First-principles data

We ran LAK on r2SCAN geometries on α-Ga2O3:W (R-3c) with W_Ga on 3.12% of Ga sites, 1.3×10²¹ cm⁻³ (periodic array of neutral dopants, at the undoped r2SCAN lattice, site symmetry 3, no spin-orbit coupling) (remark: not checked against measurements) and found that its W character of the CBM is 1.6 % and its CBM exchange splitting ΔEex (minority − majority) is 0.035 eV.